Calculated properties

Formula  Symmetry  Case  Functional  Work function [eV]
Th2Zn17-type Y2Co17 (01-12) surface  -  terminated by half a plane of Co over YCo  r2SCAN  3.90
La4 Sb3 (100) surface  I-43d  terminated by Sb over 2 La  r2SCAN+rVV10  3.28
kagome Fe3Sn2 (0001) surface  -  terminated by Sn over 3 Fe  r2SCAN  4.48
eta-carbide-type Ti3Cu3O (110) surface  -  terminated by Ti2Cu3O over Cu  r2SCAN  3.67
Bi2 Pd2 Sr1 (001) surface  P4/nmm  terminated by Pd over 2 Bi  r2SCAN+rVV10  4.34
O6 Re2 Sc1 (100) surface  P21/c  terminated by half a plane of O over O and Re  r2SCAN  6.17
Au2 Sn1 Sr1 Zn1 (101) surface  I-4m2  terminated by Zn over Au  r2SCAN  4.19
Ba1 Mn2 O5 Y1 (001) surface  P4/mmm  terminated by BaO over Mn  r2SCAN  1.72
Cu1 O1 Sc3 (010) surface  Cmcm  terminated by 2 Sc over 2 Cu  r2SCAN  2.83
C14 SrMg2 (0001) surface  -  terminated by Sr over Mg  r2SCAN  2.71
Cu2 Sc2 Zn3 (001) surface  C2/m  terminated by Zn over Zn  r2SCAN  4.21
Al1 Ru3 Sc4 (01-12) surface  R-3m  terminated by 2 Sc over 2 Ru  r2SCAN  3.01
Co1 Ga3 (001) surface  P42/mnm  terminated by CoGa over Ga  r2SCAN  4.58
Ca1 Ge1 Zn1 (10-11) surface  P-6m2  terminated by half a plane of Zn over Ca and 2 Ge  r2SCAN  3.32
As1 Co2 N1 Y1 (001) surface  Cmcm  terminated by YAs over Co  r2SCAN  3.56
Mn1 Si2 Ti1 (010) surface  Pbam  terminated by half a plane of Mn over 2 Ti  r2SCAN  3.83